DFT results

[rVV10] Hf₂PtSe₃Te₃ (Cm), uniaxial strain ε = -3% along [010]: strain-induced change in total energy = 7.074 meV atom⁻¹, tension-positive uniaxial stress = -2.740 GPa
[DFT (LDA)] Na₂LaBiTeS₃ (Pm), uniaxial strain ε = +0.5% along [001]: strain-induced change in total energy = 0.138 meV atom⁻¹, tension-positive uniaxial stress = 0.322 GPa